rhombohedral ZnInGaO<sub>4</sub> [R3m], phosphorus substituting for oxygen (P<sub>O</sub>), substitutional site 3a, coordination number 3 with Ga ligands, mean bond length at the site 1.91 Å; r²SCAN; nearest-neighbour P–Ga distance, charge state -1 2.16 Å; P off-site displacement, q = -1 0.32 Å
CuAu-I Ga<sub>0.5</sub>Al<sub>0.5</sub>As, interstitial phosphorus atom (P<sub>i</sub>), alloy with an ordered atomic arrangement; DD-RSH-CAM; nearest-neighbour P–Ga distance, charge state +1 2.25 Å; nearest-neighbour P–Ga distance, charge state -1 2.27 Å